Calculated properties

Crystal & Space group & System & Method & Remark & Result \\
\hline
diamond cubic Si & Fd-3m & Bi(Si)–Si(i), net magnetization 0 μB (q = +1), 1 μB (q = 0), metastable geometry for q = +1 & DFT-r2SCAN & it has rearranged away from the named sites; such values missed their lab check & Franck–Condon energy E_FC in final charge state +1, from the ground-state geometry of initial charge state 0 0.03 eV; Huang-Rhys parameter for charge state +1, from the relaxed geometry of charge state 0 2.8; effective harmonic phonon energy of the q = +1 potential energy curve in the +1/0 configuration coordinate diagram 11 meV; Franck–Condon energy E_FC in final charge state 0, from the ground-state geometry of initial charge state +1 0.03 eV; Huang-Rhys parameter for charge state 0, from the relaxed geometry of charge state +1 2.9; effective harmonic phonon energy of the q = 0 potential energy curve in the +1/0 configuration coordinate diagram 12 meV \\
zinc-blende GaAs & F-43m & B on Ga's site next to a vacancy of As, net spin 0 μB at charge +3 and 1 μB at charge +2 & DD-r2SCAN & one charge is never the lowest (negative U); such values missed their lab check & Franck–Condon energy E_FC in final charge state +3, from the ground-state geometry of initial charge state +2 0.45 eV; Huang-Rhys parameter for charge state +3, from the relaxed geometry of charge state +2 36; effective harmonic phonon energy of the q = +3 potential energy curve in the +3/+2 configuration coordinate diagram 12 meV; Franck–Condon energy E_FC in final charge state +2, from the ground-state geometry of initial charge state +3 0.19 eV; Huang-Rhys parameter for charge state +2, from the relaxed geometry of charge state +3 18; effective harmonic phonon energy of the q = +2 potential energy curve in the +3/+2 configuration coordinate diagram 10 meV \\
m-HfO2 & - & N(O)–N(O), first O site 3-coordinate by Hf, mean 2.08 Å, second O site 3-coordinate by Hf, mean 2.08 Å, spin-only moments 0 μB (charge 0) and 1 μB (charge -1), charge -1 in a higher-lying local minimum & HISS & it has rearranged away from the named sites; one charge is never the lowest (negative U); such values missed their lab check & Franck–Condon energy E_FC in final charge state 0, from the ground-state geometry of initial charge state -1 1.41 eV; Huang-Rhys parameter for charge state 0, from the relaxed geometry of charge state -1 48; effective harmonic phonon energy of the q = 0 potential energy curve in the 0/-1 configuration coordinate diagram 25 meV; Franck–Condon energy E_FC in final charge state -1, from the ground-state geometry of initial charge state 0 1.19 eV; Huang-Rhys parameter for charge state -1, from the relaxed geometry of charge state 0 40; effective harmonic phonon energy of the q = -1 potential energy curve in the 0/-1 configuration coordinate diagram 25 meV \\
β-Si3N4 & - & O(N)–V(N), at N sites with 3 Si neighbors (average 1.73 Å) and 3 Si neighbors (average 1.74 Å), spin moment 1 μB in the -1 charge state and 0 μB in the -2 charge state & DFT-r2SCAN & such values missed their lab check & Franck–Condon energy E_FC in final charge state -1, from the ground-state geometry of initial charge state -2 0.98 eV; Huang-Rhys parameter for charge state -1, from the relaxed geometry of charge state -2 27; effective harmonic phonon energy of the q = -1 potential energy curve in the -1/-2 configuration coordinate diagram 30 meV; Franck–Condon energy E_FC in final charge state -2, from the ground-state geometry of initial charge state -1 0.84 eV; Huang-Rhys parameter for charge state -2, from the relaxed geometry of charge state -1 20; effective harmonic phonon energy of the q = -2 potential energy curve in the -1/-2 configuration coordinate diagram 34 meV \\
monoclinic Ga2O3 & - & Li(Ga)–V(O), with the Ga site 4-coordinated by O (⟨d⟩ = 1.84 Å) and the O site 3-coordinated by Ga (⟨d⟩ = 1.91 Å), net spin moment 2 μ_B at q = +2, 1 μ_B at q = +1 & HISS & such values missed their lab check & Franck–Condon energy E_FC in final charge state +2, from the ground-state geometry of initial charge state +1 1.38 eV; Huang-Rhys parameter for charge state +2, from the relaxed geometry of charge state +1 35; effective harmonic phonon energy of the q = +2 potential energy curve in the +2/+1 configuration coordinate diagram 35 meV; Franck–Condon energy E_FC in final charge state +1, from the ground-state geometry of initial charge state +2 1.52 eV; Huang-Rhys parameter for charge state +1, from the relaxed geometry of charge state +2 34; effective harmonic phonon energy of the q = +1 potential energy curve in the +2/+1 configuration coordinate diagram 40 meV \\
4H-SiC & P63mc & Ge(Si)–V(C), at the h site of Si and the k site of C, spin moment 1 μB in charge state -1 and 0 μB in charge state -2 & DD-r2SCAN & such values missed their lab check & Franck–Condon energy E_FC in final charge state -1, from the ground-state geometry of initial charge state -2 0.64 eV; Huang-Rhys parameter for charge state -1, from the relaxed geometry of charge state -2 23; effective harmonic phonon energy of the q = -1 potential energy curve in the -1/-2 configuration coordinate diagram 25 meV; Franck–Condon energy E_FC in final charge state -2, from the ground-state geometry of initial charge state -1 0.73 eV; Huang-Rhys parameter for charge state -2, from the relaxed geometry of charge state -1 19; effective harmonic phonon energy of the q = -2 potential energy curve in the -1/-2 configuration coordinate diagram 35 meV \\
alpha-quartz SiO2 & P3221 & C on Si's site next to F on O's site, net spin 0 μB at charge +1 and 1 μB at charge 0, in a metastable form at charge +1 & DFT-r2SCAN & it has rearranged away from the named sites; such values missed their lab check & Franck–Condon energy E_FC in final charge state +1, from the ground-state geometry of initial charge state 0 2.52 eV; Huang-Rhys parameter for charge state +1, from the relaxed geometry of charge state 0 39; effective harmonic phonon energy of the q = +1 potential energy curve in the +1/0 configuration coordinate diagram 60 meV; Franck–Condon energy E_FC in final charge state 0, from the ground-state geometry of initial charge state +1 1.96 eV; Huang-Rhys parameter for charge state 0, from the relaxed geometry of charge state +1 27; effective harmonic phonon energy of the q = 0 potential energy curve in the +1/0 configuration coordinate diagram 68 meV \\